Computed values

Ni growth on Ni(111) by thermal ALD, half-cycle A: NiCl2, half-cycle B: B2H6, doses: 10 Pa for 2 s then 100 Pa for 10 s, with 5 s purges | a mean-field microkinetic model on rev-vdW-DF2 (worse than guessing on published processes) (remark: this model missed its lab check; growth may be false or begin too cold, as the functionals may put it too far downhill; saturation is unsure, as dense layers rebuild the surface; unlimited, CVD-like growth from an endless supply of gas; growth may be false, as a reactant would probably just condense; growth counts as unlimited only by its amount, and may be saturated) | net GPC (Ni, 200 °C): 36 atoms/nm²